Computed values

Task: estimate the r2SCAN on HSE06 geometries result for Mn on Ti's site in tetragonal SrTiO3 (space group I4/mcm) (charge -1, spin 2, about C1 symmetry, nucleus: Ti with 6 O at 1.80 to 2.05 Å, 3.89 Å from the atom with the most spin) (remark: hardly checked against measurements for such a metal; some of the distortion may be the host's own; in a test radical the isotropic part was over 25% off the all-electron value).
Answer: ⁴⁷Ti Fermi contact term a_iso -0.99 MHz and dipolar hyperfine constant T for ⁴⁷Ti (A∥ = a_iso + 2T) -0.24 MHz

Q: What does PBEsol on HSE06 geometries give for a Co-for-Ti substitution in anatase TiO2 (charge +1, spin 1, about Cs symmetry, nucleus: Ti with 6 O at 1.94 to 2.00 Å, 3.01 Å from the atom with the most spin) (remark: hardly checked against measurements for such a metal; a lower, rearranged state exists; another electronic state than HSE06's)?
A: The ⁴⁷Ti Fermi contact term a_iso is -0.62 MHz and the dipolar hyperfine constant T for ⁴⁷Ti (A∥ = a_iso + 2T) is -0.17 MHz.

Q: What does HSE06 give for a pair made of a P-for-Si substitution and a Ti-for-Si substitution in 4H-SiC (4H polytype, charge 0, spin 1/2, on the quasi-cubic site of Si and the quasi-cubic site of Si, about C1 symmetry, nucleus: Ti with 4 C at 2.02 to 2.11 Å, part of the defect and with the most spin) (remark: transition-metal guests' couplings missed their lab check; much of the isotropic part may be the PAW potential's error; the orbital term is left out, and may be large)?
A: The ⁴⁷Ti Fermi contact term a_iso is 28.4 MHz.

Task: estimate the DD-PBE0 on HSE06 geometries result for a pair made of a Hf-for-Zr substitution and a Ti-for-Zr substitution in monoclinic ZrO2 (space group P2_1/c) (charge -1, spin 1/2, about C1 symmetry, nucleus: Ti with 7 O at 2.03 to 2.34 Å, part of the defect and with the most spin) (remark: transition-metal guests' couplings missed their lab check; much of the isotropic part may be the PAW potential's error; the orbital term is left out, and may be large).
Answer: ⁴⁷Ti Fermi contact term a_iso 41.9 MHz

Q: What does HSE06 give for Al on Zr's site next to Ti on Hf's site in HfZrO4 (space group Pc) (polar orthorhombic phase, Hf and Zr in alternate (001) planes, charge -2, spin 1/2, about C1 symmetry, nucleus: Ti with 6 O at 2.02 to 2.20 Å, part of the defect and with the most spin) (remark: transition-metal guests' couplings missed their lab check; much of the isotropic part may be the PAW potential's error; the orbital term is left out, and may be large)?
A: The ⁴⁷Ti Fermi contact term a_iso is 42.7 MHz.